At the r²SCAN level, GaB4N5 [R3m, #160] ((10-10)-plane biaxial strain: +1%) shows a c-axis lattice parameter of 33.61 Å, a ρ_calc of 4.319 g/cm³, an average nearest-neighbor distance of 1.579 Å, a minimum distance from N to its nearest neighbors of 1.518 Å, a maximum first-shell N–neighbour separation r_max of 1.652 Å and a strain perpendicular to the (10-10) plane of -0.367 %.

According to PBE, Hf3V2CN4 [R-3m, #166] (remark: doubtful: it includes the strain energy of another functional's geometry) has a ΔHf of -1.3 eV/atom.